{"formula": "low-density amorphous SiO2", "case": "one H2 molecule, deepest energy well in a single cell, centered 2.75 Å from the closest atom of the undisturbed matrix, with a closest contact of 2.54 Å between H and O", "xc": "rev-vdW-DF2 on r2SCAN+rVV10 geometries", "remark": "not checked against measurements; the glass is a bond-switching model", "binding energy of the dissolved species in the host (free gas as zero, negative if bound) [eV]": -0.09}